Task: estimate the HSE06 with spin–orbit coupling result for ordered Mg0.5Hg0.5Se [P3m1].
Answer: intrinsic σ/τ at 600 K 0.00015 ×10¹⁸ per Ω m s and intrinsic σ/τ at 900 K 0.0081 ×10¹⁸ per Ω m s

Q: What does r2SCAN give for LaAlO3 [Cmcm]?
A: The Fröhlich coupling constant α for electrons is 2.54, the electron polaron binding energy is 152 meV, the electron-polaron mass m_pol is 0.86 m₀, the Fröhlich polaron coupling constant for holes is 7.22 and the mean longitudinal optical phonon energy is 58 meV.

Q: What does r2SCAN+rVV10 give for BrOYb [P4/nmm]?
A: The vibrational free energy at 50 K is 42 meV per atom, the vibrational free energy at 100 K is 37 meV per atom, the vibrational free energy at 200 K is 18 meV per atom, the vibrational free energy at 298 K is -11 meV per atom, the vibrational free energy at 600 K is -139 meV per atom and the vibrational free energy at 1000 K is -366 meV per atom.

Task: estimate the HSE06 with spin–orbit coupling result for electrons in AlBaFO4Sr2 [I4/mcm].
Answer: Seebeck coefficient α for a doping density of 1e+18/cm³ at 600 K -601 uV/K, Seebeck coefficient α for a doping density of 1e+19/cm³ at 600 K -406 uV/K, Seebeck coefficient α for a doping density of 1e+20/cm³ at 600 K -234 uV/K and Seebeck coefficient α for a doping density of 1e+21/cm³ at 600 K -92 uV/K

Q: What does r2SCAN give for CEr2N2O2 [P-3m1]?
A: The square root of the c-axis mean-square displacement (MSD) of N at 298 K is 0.073 Å and the √⟨u_⊥c²⟩ of N at 298 K is 0.107 Å.

Task: estimate the HSE06 result for SrGa2Te4 [I422].
Answer: optical dielectric constant 8.01, optical index n 2.83, birefringence 0.445, optical reflectivity at photon energies below Eg 0.228 and electronic polarizability volume 38.1 Å³ per formula unit

Task: estimate the r2SCAN with spin–orbit coupling result for electrons in H6K2LiN3 [P4_2/m].
Answer: Seebeck coefficient α for a doping density of 1e+18/cm³ at 900 K -556 uV/K, Seebeck coefficient α for a doping density of 1e+19/cm³ at 900 K -359 uV/K and Seebeck coefficient α for a doping density of 1e+20/cm³ at 900 K -174 uV/K

Task: estimate the r2SCAN result for the O 1s core level of perovskite GaO3Y (reference: IrO2, in space group 136).
Answer: electron binding energy with the valence band edge Ev taken as zero 527.77 eV, BE shift -2.23 eV, core-level binding energy shift due to initial-state effects -3.92 eV and final-state contribution to the CLS 1.69 eV

Task: estimate the r2SCAN+U result for Rb2NaMnF6 [I4/mmm].
Answer: theoretical smallest direct band-gap energy Eg,dir 1.73 eV

Q: What does r2SCAN with spin–orbit coupling give for holes in As3S6Sc [P2_1/m] (remark: The undoped crystal's own electrons and holes change the coefficient by 10 μV/K or more up to 10¹⁸ per cm³ at 600 K and up to 10¹⁹ at 900 K, and the second set's often at heavier doping and lower temperature too. Those values, of which some even have their sign reversed, hang on the gap, and on giving electrons and holes the same relaxation time. r2SCAN usually makes a gap too narrow. HSE06 gives these bands a gap of 1.25 eV)?
A: The Seebeck coefficient α for a doping density of 1e+18/cm³ at 600 K is 602 uV/K, the Seebeck coefficient α for a doping density of 1e+19/cm³ at 600 K is 422 uV/K, the Seebeck coefficient α for a doping density of 1e+20/cm³ at 600 K is 224 uV/K and the Seebeck coefficient α for a doping density of 1e+21/cm³ at 600 K is 29 uV/K.

Q: What does r2SCAN+U give for CoIrO6Sr3 [C2/c]?
A: The r.m.s. amplitude of vibration of iridium parallel to the a axis at 298 K is 0.057 Å, the rms displacement u_rms of Ir along [010] at T = 298 K is 0.059 Å, the square root of the c-axis mean-square displacement (MSD) of Ir at 298 K is 0.057 Å, the r.m.s. amplitude of vibration of oxygen parallel to the a axis at 298 K is 0.093 Å, the rms displacement u_rms of O along [010] at T = 298 K is 0.089 Å and the square root of the c-axis mean-square displacement (MSD) of O at 298 K is 0.084 Å.

Q: What does r2SCAN with spin–orbit coupling give for holes in Ba2O6PdTi [Fm-3m] (remark: The undoped crystal's own electrons and holes change the coefficient by 10 μV/K or more up to 10¹⁹ per cm³ at 600 K and up to 10²⁰ at 900 K, and the second set's often at heavier doping and lower temperature too. Those values, of which some even have their sign reversed, hang on the gap, and on giving electrons and holes the same relaxation time. r2SCAN usually makes a gap too narrow. HSE06 gives these bands a gap of 2.05 eV)?
A: The Seebeck coefficient α for a doping density of 1e+18/cm³ at room temperature is 747 uV/K, the Seebeck coefficient α for a doping density of 1e+19/cm³ at room temperature is 549 uV/K, the Seebeck coefficient α for a doping density of 1e+20/cm³ at room temperature is 353 uV/K and the Seebeck coefficient α for a doping density of 1e+21/cm³ at room temperature is 176 uV/K.

Q: What does r2SCAN with spin–orbit coupling give for electrons in PdGeS3 [C2/m]?
A: The Seebeck coefficient α for a doping density of 1e+18/cm³ at 900 K is -688 uV/K, the Seebeck coefficient α for a doping density of 1e+19/cm³ at 900 K is -493 uV/K, the Seebeck coefficient α for a doping density of 1e+20/cm³ at 900 K is -301 uV/K and the Seebeck coefficient α for a doping density of 1e+21/cm³ at 900 K is -140 uV/K.

Q: What does r2SCAN give for AsCuF7 [Imma]?
A: The specific heat cv at 298 K is 0.649 J g⁻¹ K⁻¹.

Task: estimate the r2SCAN result for CsNaTiO3 [Cmcm].
Answer: high-frequency edge of the phonon DOS 847 1/cm, maximum ωLO(Γ) 847 1/cm, average phonon frequency 301 1/cm, θD (from mean phonon frequency) 578 K, largest gap in the vibrational density of states (VDOS) 111 1/cm and zero-point vibrational energy 56.0 meV per atom

Task: estimate the r2SCAN result for As4BeSi2Zn [I-4].
Answer: refractive index for light polarized perpendicular to the c axis 3.197 and refractive index nc (E ∥ c) 3.235